A random mixed crystal of Ca2Ni0.5Co0.5WO6 [P2_1/c] was studied in r2SCAN+U, where its net spin magnetic moment per atom equals 0.00 μB per atom.
Within r2SCAN, Ba2Ca3Pt2 [C2/m] is found to have an electric field gradient (EFG) V_zz at platinum nuclei of -11.4 ×10²¹ V/m² and an asymmetry parameter of the electric field gradient at Pt of 0.96.
Within r2SCAN with HSE06 band edges, a W-on-Ta substitution in Ba2LaTaO6 [P2_1/c] (in the growth limit that most favours this defect) (remark: further charges may be stable) is found to have a formation energy in the +1 charge state with the Fermi level at the valence band maximum of -3.37 eV, a formation energy in the 0 charge state with the Fermi level at the valence band maximum of 0.64 eV, a formation energy in the -1 charge state with the Fermi level at the valence band maximum of 5.07 eV, a formation energy in the -2 charge state with the Fermi level at the valence band maximum of 9.79 eV and a formation energy in the -3 charge state with the Fermi level at the valence band maximum of 15.77 eV.
Rb2PuI4Cl2 [P-1] was studied in r2SCAN+rVV10 shifted to the HSE06 gap, where its E_onset (direct absorption, α = 10/μm) equals 2.58 eV.
Ca2LaIr [Cmcm] was studied in r2SCAN+rVV10, where its electric field gradient (EFG) V_zz at lanthanum nuclei equals 0.73 ×10²¹ V/m² and its asymmetry parameter of the electric field gradient at La equals 0.43.
Within r2SCAN+SOC, Sr2MnSnO6 [P4/mmm] is found to have an orbital contribution to the Mn magnetic moment with spins oriented along the c axis of -0.017 μ_B and a Mn orbital magnetic moment (spin quantization axis along a) of -0.016 μ_B.
MnPd14Zn [Amm2] was studied in r2SCAN+SOC, where its MAE/V equals 0.13 MJ/m³, its MCA energy equals 0.19 meV per magnetic atom, its anisotropy field equals 0.78 T, its dimensionless magnetic hardness (κ) equals 0.98 and its upper limit of the energy product equals 33 kJ/m³.
Within r2SCAN, CrMnRuSi [I-4m2] is found to have an atomic volume of 13.0 Å^3/atom.
NbVNi14 [P4/mmm] was studied in r2SCAN+SOC, where its MAE/V equals 0.15 MJ/m³, its MCA energy equals 0.033 meV per magnetic atom, its anisotropy field equals 1.2 T, its dimensionless magnetic hardness (κ) equals 1.37 and its upper limit of the energy product equals 20 kJ/m³.
Within r2SCAN+rVV10, K2HgSnTe2Se2 [Fmm2] is found to have an electric field gradient (EFG) V_zz at mercury nuclei of -8.04 ×10²¹ V/m² and an asymmetry parameter of the electric field gradient at Hg of 0.71.
Rb2Tl2Te2Se [C2/m] was studied in r2SCAN+rVV10, where its asymmetry parameter of the electric field gradient at Te equals 0.12.
Within DD-RSH-CAM, a Sb-on-Ga antisite defect in GaSb is found to have a no-phonon line energy for electron trapping by the defect in charge state +2 of 0.60 eV, an E_rel (e⁻ capture at q = +2) of 0.12 eV, an average phonon energy for electron capture in charge state +2 of 19 meV, an E_em (radiative e⁻ capture, initial charge +2) of 0.49 eV and a FWHM at 300 K of the luminescence from electron capture by a centre of charge +2 of 0.19 eV.
B on C's site in 6H-SiC [P63mc] (site 2b at 1/3 2/3 0.04, in the growth that favours it most) was studied in r2SCAN with HSE06 band edges, where its formation energy in the -1 charge state with the Fermi level at the valence band maximum equals 2.94 eV.
An Al-on-Ge substitution in scheelite ZrGeO4 was studied in r2SCAN with HSE06 band edges, where its E_rel (e⁻ capture at q = 0) equals 1.15 eV.
Within r2SCAN, recoil-free γ-ray resonance absorption by iridium-193 in CoPtIrO6 [P-31c] is found to have a quadrupole splitting ΔE_Q of Ir of 1.69 mm/s, an electric field gradient (EFG) V_zz at iridium nuclei of 10.9 ×10²¹ V/m² and an asymmetry parameter of the electric field gradient at Ir of 0.00.
Within r2SCAN+SOC, Sc2CrAlC [P4/mmm] is found to have an orbital contribution to the Cr magnetic moment with spins oriented along the c axis of -0.017 μ_B and a Cr orbital magnetic moment (spin quantization axis along a) of -0.015 μ_B.
Within r2SCAN+SOC, Rb2TcCl6 [Fm-3m] is found to have a MAE/V of 0.010 MJ/m³ and a MCA energy of 0.015 meV per magnetic atom.
Within r2SCAN with HSE06 band edges, a Mg-on-Sc substitution in ScF3 [Pm-3m] (in the growth limit that most favours this defect) (remark: further charges may be stable) is found to have a defect formation energy with E_F halfway between the VBM and CBM of -0.53 eV.
Rh4Ir2Pd [R-3m] was studied in r2SCAN, where its electric field gradient (EFG) V_zz at iridium nuclei equals 3.93 ×10²¹ V/m², its asymmetry parameter of the electric field gradient at Ir equals 0.00, its magnitude of C_Q(Ir) equals 77.6 MHz and its highest Ir NQR frequency equals 38.8 MHz.
gittinsite (CaZrSi2O7) was studied in r2SCAN, where its root-mean-square displacement of Ca along one axis at 298 K equals 0.099 Å, its root-mean-square displacement of Zr along one axis at 298 K equals 0.060 Å, its root-mean-square displacement of Si along one axis at 298 K equals 0.063 Å and its root-mean-square displacement of O along one axis at 298 K equals 0.087 Å.
Recoil-free γ-ray resonance absorption by gold-197 in TiNb6Au [Amm2] was studied in r2SCAN, where its quadrupole splitting ΔE_Q of Au equals 2.74 mm/s, its electric field gradient (EFG) V_zz at gold nuclei equals 25.8 ×10²¹ V/m² and its asymmetry parameter of the electric field gradient at Au equals 0.05.
Within r2SCAN, Fe7ZnAl4 [P-3m1] is found to have a N(E_F) of 0.45 per eV per atom and a band value of the electronic specific heat coefficient of 12.7 mJ/(mol K²).
Within r2SCAN with HSE06 band edges, a Pd-on-La substitution in A-type La2O3 (in the growth limit that most favours this defect) (remark: further charges may be stable) is found to have a formation energy in the +3 charge state with the Fermi level at the valence band maximum of -1.21 eV, a formation energy in the +2 charge state with the Fermi level at the valence band maximum of -0.34 eV and a formation energy in the +1 charge state with the Fermi level at the valence band maximum of 0.54 eV.
Within r2SCAN with HSE06 band edges, a Ge interstitial in GeTa2O6 [Cc] (remark: further charges may be stable) is found to have a classical electron capture barrier for charge state +4 of 0.37 eV.
Li2C2N8·2H2O [P-1] (absolute temperature 300 K) was studied in r2SCAN+rVV10, where its median relaxation time of heat-carrying phonons along the highest-κ direction equals 9.9 ps.
LaSc3Fe [Pm-3m] was studied in r2SCAN+SOC, where its orbital contribution to the Sc magnetic moment with spins oriented along the c axis equals -0.002 μ_B, its orbital contribution to the Fe magnetic moment with spins oriented along the c axis equals 0.025 μ_B, its Sc orbital magnetic moment (spin quantization axis along a) equals -0.001 μ_B and its Fe orbital magnetic moment (spin quantization axis along a) equals 0.021 μ_B.
Free holes in TaVO5 [P2_1/c] was studied in r2SCAN+SOC, where its maximum power factor divided by relaxation time at 900 K equals 21 ×10¹⁰ W/(m K² s).
Mg2NiO4 [Imma] was studied in GW (G0W0 from r2SCAN), where its theoretical minimum direct energy gap equals 2.25 eV.
GaAs0.1875P0.625Sb0.1875/Al0.4375Ga0.5625P0.625Sb0.375 on GaAs(001) was studied in HSE06+SOC (remark: the electron barrier from the first layer into the second and hole barrier from the first layer into the second missed their lab checks), where its conduction-band offset (second layer minus the first layer) equals -0.110 eV.
Cd(OH)Cl [P6_3mc] was studied in r2SCAN+rVV10, where its root-mean-square displacement of Cd along one axis at 0 K equals 0.046 Å, its root-mean-square displacement of O along one axis at 0 K equals 0.062 Å, its root-mean-square displacement of H along one axis at 0 K equals 0.142 Å and its root-mean-square displacement of Cl along one axis at 0 K equals 0.059 Å.
A missing As atom in MgCdGe2As4 [I-4] was studied in HSE06, where its (0/+1) CTL above the VBM equals 0.36 eV, its (0/+1) CTL below the CBM equals 0.75 eV, its (-1/0) CTL above the VBM equals 0.41 eV and its (-1/0) CTL below the CBM equals 0.70 eV.
Within r2SCAN+rVV10, CsCoUS3 [Cmcm] is found to have an electronic DOS at the Fermi energy of 0.26 per eV per atom.